Computed values

Within r2SCAN+rVV10, γ'-molybdenum monocarbide is found to have a density of 8.62 g/cm³, an energy above competing phases of 233 meV/atom, a cohesive energy of 6.81 eV/atom and a states at Fermi level of 0.66 per eV per atom. When MoC (phase not stated) is measured, the density is 8.5 g/cm³ (pycnometry).